Relaxed structures from a DFT study of SiH3CH3 adsorbed on Si-terminated TaSi2(10-12) precovered with 7.9 CH3O per nm²

They can include metastable forms and reference structures, such as a clean host or a free molecule. Learned potentials proposed many of the starting structures, and made any amorphous part.

A slab (C13H42O12Si61Ta27), relaxed in rev-vdW-DF2 with the first 45 atoms held:
155
Lattice="14.3049 0 0 -4.6427 10.6756 0 0 0 27.5" pbc="T T F"
Si 10.787 1.638 6
Si 6.519 2.264 6.038
Si -0.298 5.197 6
Si 9.74 5.822 6.038
Si 2.923 8.755 6
Si -1.344 9.381 6.038
Si 13.721 0.529 6.488
Si 2.636 4.087 6.488
Si 5.857 7.646 6.488
Ta 8.317 0.564 6.88
Si 4.068 1.101 6.86
Ta 11.538 4.123 6.88
Si 7.289 4.66 6.86
Ta 0.454 7.681 6.88
Si 10.509 8.218 6.86
Ta 0.257 3.004 7.31
Ta 3.478 6.563 7.31
Ta 6.698 10.121 7.31
Ta 1.67 0.107 7.74
Ta 4.891 3.665 7.74
Ta 8.112 7.224 7.74
Si 9.069 3.049 7.759
Si -2.015 6.607 7.759
Si 1.205 10.166 7.759
Si 12.182 1.921 8.132
Si 1.098 5.48 8.132
Si 4.319 9.038 8.132
Si 6.761 2.045 8.581
Si 2.493 2.671 8.62
Si 9.981 5.604 8.581
Si 5.714 6.229 8.62
Si -1.103 9.162 8.581
Si 8.935 9.788 8.62
Si 9.695 0.936 9.069
Si -1.389 4.494 9.069
Si 1.831 8.053 9.069
Si 0.042 1.508 9.442
Si 3.263 5.067 9.442
Si 6.483 8.625 9.442
Ta 4.291 0.971 9.461
Ta 7.512 4.53 9.461
Ta 10.733 8.088 9.461
Ta 10.536 3.411 9.891
Ta -0.548 6.97 9.891
Ta 2.672 10.528 9.891
Si 5.021 3.441 10.314
Ta 0.857 4.043 10.28
Ta 4.078 7.619 10.317
Si -2.828 10.565 10.328
Ta 11.954 0.571 10.356
Si 8.289 7.03 10.355
Si 8.123 2.324 10.648
Si 11.369 5.866 10.721
Si 0.298 9.447 10.714
Si 9.129 9.543 11.135
Si 2.701 2.433 11.238
Si 12.786 3.114 11.174
Si 5.926 6.016 11.233
Si 1.679 6.672 11.247
Si 4.957 10.188 11.153
Si 5.616 1.365 11.694
Si -2.153 8.458 11.681
Si 8.851 4.945 11.772
Ta 0.251 1.342 11.968
Si 10.216 1.892 11.975
Ta 3.454 4.954 12.011
Si -0.791 5.512 12.108
Ta 6.737 8.531 12.079
Si 2.476 9.022 12.138
Ta 6.494 3.796 12.41
Ta 3.319 0.224 12.463
Ta 9.831 7.369 12.527
Ta 7.895 0.835 12.736
Si 1.122 4.259 12.823
Ta 11.108 4.348 12.874
Ta 0.102 8.009 12.896
Si 4.458 7.722 12.975
Si 12.189 1.798 13.179
Si 4.171 2.68 13.233
Si -3.724 9.791 13.214
Si 7.39 6.386 13.353
Si 8.736 3.073 13.455
Si 1.028 10.482 13.62
O 0.662 2.784 13.654
Si -2.255 6.793 13.717
Si 5.246 10.149 13.733
Si 8.132 10.202 13.683
O 6.456 5.156 14.242
Si 2.776 5.93 14.275
O -2.492 10.437 14.331
O 8.781 6.544 14.419
O 1.524 7.16 14.53
O 9.758 3.844 14.621
O 11.982 5.295 14.727
O 4.171 7.057 14.693
O -1.245 7.732 14.796
H 2.105 2.158 14.996
C 1.045 2.45 14.992
H -0.295 4.977 15.142
H -1.36 3.539 15.223
H 0.418 1.61 15.315
H 2.612 8.767 15.328
O 8.497 10.082 15.345
O 5.483 10.05 15.427
C -1.287 4.612 15.451
C 6.707 4.593 15.536
H 0.899 3.316 15.649
H 6.113 3.671 15.62
C 1.803 8.081 15.616
H 3.823 3.565 15.744
H 7.767 4.345 15.651
H 5.9 7.568 15.715
C -2.226 10.296 15.718
H 8.583 0.737 15.824
O 2.557 5.236 15.797
C 8.9 7.027 15.76
H 0.911 8.685 15.799
H 10.83 2.606 15.908
C 10.079 3.408 15.946
C 4.854 7.322 15.94
H 9.965 7.257 15.931
H 8.322 7.952 15.902
H -1.142 10.166 15.856
H 12.248 1.128 16.117
H -2.784 9.438 16.12
C -1.108 7.441 16.197
C 9.297 0.068 16.342
H 2.103 0.53 16.257
H 6.419 5.303 16.323
C 12.75 0.2 16.445
H 9.173 3.026 16.44
H -0.282 6.742 16.374
C 3.302 4.23 16.458
H 10.473 4.269 16.503
H -1.425 4.772 16.534
H 8.578 6.249 16.469
H 2.069 7.512 16.521
H 4.39 8.161 16.464
H 4.78 6.42 16.553
H -2.047 7.01 16.575
H -0.908 8.37 16.745
H 4.064 10.029 16.946
H 13.645 0.473 17.034
H 9.921 0.659 17.035
H 2.616 3.62 17.068
H 4.05 4.673 17.14
H 7.416 10.313 17.094
H 7.492 1.352 18.756
H 1.629 9.236 18.814
H 3.381 9.006 19.022
C 2.468 9.378 19.511
Si 7.295 0.513 19.976
H 2.285 8.759 20.401
H 6.074 1 20.684
H 8.468 0.71 20.877

A slab (C12H36O12Si60Ta27), relaxed in rev-vdW-DF2 with the first 45 atoms held:
147
Lattice="14.3049 0 0 -4.6427 10.6756 0 0 0 30" pbc="T T F"
Si 10.787 1.638 6
Si 6.519 2.264 6.038
Si -0.298 5.197 6
Si 9.74 5.822 6.038
Si 2.923 8.755 6
Si -1.344 9.381 6.038
Si 13.721 0.529 6.488
Si 2.636 4.087 6.488
Si 5.857 7.646 6.488
Ta 8.317 0.564 6.88
Si 4.068 1.101 6.86
Ta 11.538 4.123 6.88
Si 7.289 4.66 6.86
Ta 0.454 7.681 6.88
Si 10.509 8.218 6.86
Ta 0.257 3.004 7.31
Ta 3.478 6.563 7.31
Ta 6.698 10.121 7.31
Ta 1.67 0.107 7.74
Ta 4.891 3.665 7.74
Ta 8.112 7.224 7.74
Si 9.069 3.049 7.759
Si -2.015 6.607 7.759
Si 1.205 10.166 7.759
Si 12.182 1.921 8.132
Si 1.098 5.48 8.132
Si 4.319 9.038 8.132
Si 6.761 2.045 8.581
Si 2.493 2.671 8.62
Si 9.981 5.604 8.581
Si 5.714 6.229 8.62
Si -1.103 9.162 8.581
Si 8.935 9.788 8.62
Si 9.695 0.936 9.069
Si -1.389 4.494 9.069
Si 1.831 8.053 9.069
Si 0.042 1.508 9.442
Si 3.263 5.067 9.442
Si 6.483 8.625 9.442
Ta 4.291 0.971 9.461
Ta 7.512 4.53 9.461
Ta 10.733 8.088 9.461
Ta 10.536 3.411 9.891
Ta -0.548 6.97 9.891
Ta 2.672 10.528 9.891
Si 5.039 3.431 10.303
Ta 0.864 4.067 10.337
Ta 4.056 7.633 10.277
Si -2.827 10.56 10.326
Ta 11.959 0.553 10.37
Si 8.294 7.044 10.355
Si 8.123 2.322 10.673
Si 11.386 5.858 10.724
Si 0.323 9.441 10.785
Si 2.718 2.44 11.202
Si 12.79 3.107 11.183
Si 5.92 6.038 11.205
Si 1.671 6.658 11.2
Si 9.207 9.579 11.17
Si 4.945 10.193 11.177
Si 5.671 1.388 11.658
Si -2.11 8.455 11.66
Si 8.87 4.956 11.755
Ta 0.293 1.362 12.004
Si 10.222 1.855 12.016
Ta 3.525 4.97 11.955
Ta 6.704 8.508 12.041
Si -0.777 5.521 12.123
Si 2.5 9.01 12.125
Ta 3.376 0.257 12.418
Ta 6.495 3.843 12.391
Ta 9.845 7.403 12.52
Ta 7.873 0.809 12.8
Si 4.298 7.396 12.841
Si 1.223 4.274 12.905
Ta 11.101 4.318 12.913
Ta 0.121 8.025 13.009
Si 12.273 1.787 13.157
Si 4.149 2.722 13.188
Si 7.373 6.401 13.33
Si -3.578 9.822 13.268
Si 8.729 3.086 13.434
O 0.792 2.777 13.687
Si -2.296 6.767 13.694
Si 8.24 9.947 13.656
Si 2.136 6.379 13.842
Si 4.956 9.706 13.769
O 6.582 5.16 14.259
O 8.773 6.647 14.353
Si 4.903 0.144 14.502
O 6.551 0.795 14.624
O 9.704 3.868 14.633
O 11.895 5.319 14.747
O -1.249 7.603 14.764
O 0.771 9.202 14.795
H 1.648 1.551 15.104
C 0.987 2.428 15.06
H -0.369 5.038 15.1
H 4.868 4.733 15.335
O 8.062 9.895 15.339
O 2.828 6.028 15.365
O 5.131 9.096 15.353
H 0.007 2.18 15.496
C 5.8 5.299 15.459
H 2.693 8.782 15.504
H 1.441 3.271 15.598
C -1.342 4.859 15.584
H 5.551 6.358 15.629
H 6.829 2.546 15.714
C 7.011 1.46 15.808
H -1.472 3.78 15.751
C 8.832 6.822 15.764
H -2.046 9.24 15.784
H 8.089 1.276 15.894
H 3.774 2.446 15.895
H 10.565 2.451 15.906
C 1.658 8.851 15.868
C 9.998 3.396 15.954
H 9.834 7.194 16.022
C -1.645 8.237 15.99
H -4.289 10.262 15.988
O 4.356 0.443 16.078
H 8.077 7.556 16.088
H 10.156 0.253 16.299
H 6.381 4.903 16.31
H 8.661 5.855 16.262
H 1.343 7.882 16.267
C 8.969 10.28 16.347
H 9.057 3.242 16.502
H 10.591 4.164 16.465
H -1.377 5.398 16.547
H -2.414 7.617 16.476
C 5.221 9.887 16.524
C 2.263 5.646 16.594
H 1.158 5.685 16.598
H -0.773 8.325 16.648
H 13.38 0.621 16.712
H 6.496 1.071 16.697
C 3.895 1.647 16.651
H 1.574 9.605 16.663
H 2.569 4.614 16.851
H 2.921 1.473 17.141
H 4.257 9.897 17.065
H 5.992 9.456 17.183
H 8.88 9.582 17.197
H 4.606 2.005 17.418
H 2.632 6.311 17.396
